We ran DFT-r2SCAN on the (001) surface of TiNi4P2 (P42/mnm) (5.3 Å film) and found that its mean NN distance is 2.247 Å, its vertical distance between the film's topmost and bottommost nuclei is 3.709 Å and its minimum interatomic distance is 2.181 Å.

We ran r2SCAN+SOC on a neutral Y self-interstitial in monoclinic Y6SbTe3S2 (C2/m) (36-atom cell, from the pure elements) (remark: doubtful: it includes the strain energy of another functional's geometry) and found that its defect formation enthalpy ΔH_f is 4.23 eV.